DFT results

Task: estimate the DD-PBE0 result for the interstitial O2 molecule in InGaZnO4 (amorphous, 270 K/ps cooling) (cavity-adjacent position occupied in the 0 charge state by spin-triplet O2, both O atoms uncoordinated by metal) (remark: a learned potential made the glass; not checked against measurements, and a related check on crystals missed; one site in one model).
Answer: effective correlation energy U 0.75 eV

Task: estimate the HSE06 result for As incorporated on the Si sublattice complexed with C incorporated on the Si sublattice (As_Si–C_Si) in low quartz (silicon dioxide) (charge 0, spin 1/2, about C1 symmetry, nucleus: O with 1 Si at 1.62 Å and 1 As at 1.73 Å, 1.73 Å from the atom with the most spin, the higher in isotropic coupling's size of 2 such) (remark: this charge is never the stable one).
Answer: isotropic ¹⁷O hyperfine coupling a -21.6 MHz, axial ¹⁷O hyperfine coupling b (A∥ = a + 2b) -8.50 MHz, quadrupole coupling eQVzz/h of ¹⁷O -7.98 MHz, field-gradient asymmetry η 0.40, net spin on the atom (in its Voronoi cell) 0.044 electrons and net s spin on the atom (in its PAW sphere) 0.003 electrons